We ran r²SCAN on the (110) surface of FeNi4Zn2B2As (space group P4/mbm) (slab: large) and found that its E_ads(H) from r2SCAN is -0.11 eV, its ΔE_ads(CO) at the r²SCAN level is -1.14 eV and its r2SCAN adsorption energy of H relative to that of CO is 1.04 eV.